Compound  Symmetry  Case  Method  Remark  Result
copper  Fm-3m  substitutional-interstitial Rh-C pair (Rh on the Cu site), periodic simulation cell of 108 sites  PBEsol on rescaled r2SCAN geometries  not checked against measurements  binding energy (of the most stable configuration found, positive if they attract) 0.534 eV
single Pt atom on free-standing monolayer 1H-MoS$_{2}$ with a V_MoS6 vacancy complex (one Mo and its six S neighbours missing)  -  -  HSE06+rVV10 on r2SCAN+rVV10 geometries  the same calculation in r2SCAN+rVV10 missed its lab check; the empty opening is metastable  binding energy (at its deepest site, against the free atom, positive if bound) 7.25 eV; energy relative to an adatom on the pristine sheet (at its deepest site) -4.36 eV
single Ga adatom on freestanding graphene with a trivacancy (V3)  -  -  r2SCAN+rVV10  this method missed its lab check  binding energy (at its deepest site, against the free atom, positive if bound) 5.19 eV; energy relative to bulk Ga (at its deepest site) -2.16 eV; energy relative to an adatom on the pristine sheet (at its deepest site) -4.20 eV
single Hf atom on a suspended 1T-PtSe$_{2}$ monolayer containing a single Pt vacancy  -  -  r2SCAN+rVV10  this method missed its lab check; may not be converged; the atom pulls one of the sheet's from its place; a much deeper state that heals the lattice may be missing  binding energy (at its deepest site, against the free atom, positive if bound) 13.00 eV; energy relative to bulk Hf (at its deepest site) -6.32 eV